HSE predicts that carbon replacing antimony (C_{Sb}) in ordered AlSb0.125As0.875 (space group F-43m) (ordered phase of the alloy) has a nearest-neighbour C–Al distance, charge state -1 of 2.01 Å and a distance of the C atom from the lattice site, charge -1 of 0.01 Å.